Simulation summary

r2SCAN meta-GGA predicts that Cu<sub>6</sub>AlGe [Pmm2] has a color coordinate difference a* − b* of 21.7.
r2SCAN+rVV10 predicts that HfGeS [P4/nmm] has a color coordinate difference a* − b* of 0.6.